DFT results

Task: estimate the DFT-r2SCAN result for Sr2ZrPbO6 in P4/mmm.
Answer: m_e* 0.24 m_e

Task: estimate the DFT-r2SCAN result for In4Al2B2Sb3As5 in Pm.
Answer: energy relative to the ordered Amm2 structure 10.01 meV atom⁻¹